First-principles data

Compound  Space group  System  expt.  Method  Remark  Result
AgCu₃Al₂  Cmmm, orthorhombic  -  -  r2SCAN  -  lowest zone-centre optic mode frequency (negative when imaginary) 96.84 1/cm
LiKMoO₄  I4̄, tetragonal  -  -  PBEsol  -  G_H 5.00 GPa; VRH-averaged elastic modulus E 14.08 GPa; C11 35.18 GPa; C12 21.06 GPa; C13 21.40 GPa
LuAg₂In  I4/mmm, tetragonal  -  -  HSE06  -  calculated energy band gap 0.00 eV
YHOSe  P2₁/m, monoclinic  -  -  GW (G0W0 from r2SCAN)  -  calculated smallest valence-to-conduction band gap at the same k-point 4.369 eV
Pt₃AuAl₈  Pm3̄m, cubic  -  -  HSE06  -  cell volume per atom 17.4 A^3/atom
orthorhombic FeSe₂  -  biaxially strained by +2% in the (010) plane  -  r2SCANh  -  calculated smallest valence-to-conduction band gap at the same k-point 1.991 eV
Zr4CoPd  P4/mmm  -  -  PBEsol  -  DOS near E_F (about ±0.2 eV) 0.902 states/eV per atom; spin polarization near the Fermi level -8.10 %; largest atomic spin magnetic moment 0.542 μ_B
MgNiO₂  Pmmm, orthorhombic  -  -  PBEsol  -  cell volume per atom 9.0 A^3/atom
Ti₆Ru₂CoNiCu₂  I4mm, tetragonal  -  -  PET-OMat-S (machine-learned potential)  -  highest Γ-point phonon frequency of the simulation cell 296.7 1/cm
MgPb2SnTe4  C2/m  at 3 GPa  -  PBEsol  without LO-TO splitting  maximum zone-center phonon frequency (no LO-TO splitting) 200 1/cm
Sn₂Ge₃C  Imm2, orthorhombic  -  -  r2SCAN  without LO-TO splitting  maximum zone-center phonon frequency (no LO-TO splitting) 629 1/cm
Ag₂HgSiSe₄  I4̄2m, tetragonal  under +2.25% shear between [110] and [001]  -  PBEsol  -  energy difference ΔE with respect to the unstrained lattice 0.810 meV/atom; shear stress component 0.460 GPa
Ca₂PtB  R3m, rhombohedral  -  -  r2SCAN  doubtful  Fermi velocity averaged over the Fermi surface 3.763 10⁵ m/s; ρλ along the c-axis 32.65 10⁻¹⁶ Ω m²
BaPbWO₆  P312, trigonal  -  -  r2SCAN  -  static dielectric constant 25.8
paramontroseite VO2  Pnma  -1% biaxial strain in the (001) plane  -  PBEsol+DMFT  -  largest persistent d-electron local moment in the paramagnet 0.691 μ_B; largest instantaneous d-shell magnetic moment 1.588 μ_B; quasiparticle mass enhancement 2.063
MgBeZnTe₃  P3m1, trigonal  -  -  r2SCAN  -  CBM effective mass 0.17 m_e
CdCuSb₂  Amm2, orthorhombic  -  -  r2SCAN+SOC  -  cell volume per atom 25.2 A^3/atom
Al3B4N7  R3m  -  -  sX-LDA  -  calculated energy band gap 4.07 eV
cubic perovskite BaZrO₃  -  uniaxially strained by +1% along [001]  unstrained BaZrO3 (Pm-3m): electronic permittivity 4  r2SCAN  -  lowest zone-centre optic mode frequency (negative when imaginary) 94.81 1/cm; average ε_∞ 4.483; n_∞ (orientational average) 2.117; n_e − n_o -0.004
delta-AuSn  P63/mmc  +2.4% biaxial strain in the (0001) plane, other dimensions held  -  PBEsol+SOC  -  DOS near E_F (about ±0.2 eV) 0.352 states/eV per atom; Fermi velocity averaged over the Fermi surface 10.87 10⁵ m/s
Ti₃NbC₂  R3̄m, rhombohedral  -  -  AM05  -  DOS near E_F (about ±0.4 eV) 0.666 states/eV per atom
Cu4SSeTe2  P3m1  +3% biaxial strain in the (10-10) plane, other dimensions held  -  HSE06  -  DOS near E_F (about ±0.2 eV) 0.560 states/eV per atom; energy difference ΔE with respect to the unstrained lattice 13.88 meV/atom; mean in-plane stress (negative in compression) 2.641 GPa
half-Heusler VCoGe  -  -  -  r2SCAN  -  cell volume per atom 13.6 A^3/atom
MgAg2SiS4  I-42m  -  -  HSE06  -  CBM effective mass 0.25 m_e
LiAlO₂  R3̄m, rhombohedral  -  LiAlO2 (phase not stated): formation enthalpy -1188.7 kJ/mol (298 K)  TM  doubtful: it includes the strain energy of another functional's geometry  ΔH_f -2.58 eV per atom
FeAl₂Si  P6₃/mmc, hexagonal  -  -  rMS-RPBEl  -  DOS near E_F (about ±0.2 eV) 0.351 states/eV per atom
HfSe₃  P2₁/m, monoclinic  (001) biaxial strain, ε_∥ = -1.5%, ε_⊥ = 0  unstrained HfSe3 (P21/m): highest zone-centre phonon 296 cm⁻¹ (Ag diatomic Se-Se stretch, Raman)  rVV10  without LO-TO splitting  maximum zone-center phonon frequency (no LO-TO splitting) 250 1/cm
Ca₂CuIn  P4/mmm, tetragonal  -  -  PBEsol  doubtful  Fermi velocity averaged over the Fermi surface 4.670 10⁵ m/s
ordered GaP₀.₄As₀.₆  I4̄m2, tetragonal  -  -  r2SCAN  -  ΔH_f -0.47 eV per atom
Rh₂IrAl₃  P4/mmm, tetragonal  -  -  PBEsol  -  in-plane ρ_0 × λ (⊥ c) 19.25 10⁻¹⁶ Ω m²; ρλ along the c-axis 22.86 10⁻¹⁶ Ω m²; ν (Hill average) 0.284; polycrystalline longitudinal sound velocity 6.104 km/s; transverse acoustic velocity v_T in polycrystalline form 3.350 km/s; θ_D from elastic constants 470.4 K
Ga₇P₆As  R3m, rhombohedral  -  -  PBEsol  -  transverse acoustic velocity v_T in polycrystalline form 3.446 km/s; θ_D from elastic constants 416.0 K
YGa4AlN6  P3m1  -  -  r2SCANh  -  calculated smallest valence-to-conduction band gap at the same k-point 2.994 eV